Calculated properties

Task: estimate the DD-RSH-CAM result for Mo2TlO2Cl7 in P-1, triclinic (remark: doubtful: the result may have an error that comes from the set-up or the analysis).
Answer: largest on-site spin moment 0.532 Bohr magnetons

Q: What does hybrid DFT (HSE06) give for CrKSeTe in R3m, rhombohedral?
A: The largest on-site spin moment is 3.344 Bohr magnetons.

Task: estimate the hybrid DFT (HSE06) result for neutral H_i in PaCs2F7 in C2/c, monoclinic (40-atom cell) (remark: doubtful: differences from other cells or methods may come from unequal k-meshes, smearings or other settings).
Answer: largest on-site spin moment 0.685 Bohr magnetons

Task: estimate the DFT (r2SCAN) result for As substituting for Te in CsRbHgTe in F-43m (1 in 8) (remark: doubtful: differences from other cells or methods may come from unequal k-meshes, smearings or other settings).
Answer: largest on-site spin moment 0.801 Bohr magnetons

Task: estimate the r²SCAN+rVV10 result for MnYCsBr6 in P312, trigonal.
Answer: largest on-site spin moment 4.608 Bohr magnetons

Q: What does DFT (PBEsol) give for H2NiC2N4 in Pnnm, orthorhombic?
A: The largest on-site spin moment is 1.472 Bohr magnetons.

Task: estimate the hybrid DFT (HSE06) result for neutral H_i in Pd2Co7Fe3 in Pmmm, orthorhombic (36-atom cell).
Answer: largest on-site spin moment 3.324 Bohr magnetons

Q: What does N12 give for Ni2LaO4 in C2/c, monoclinic?
A: The largest on-site spin moment is 0.400 Bohr magnetons.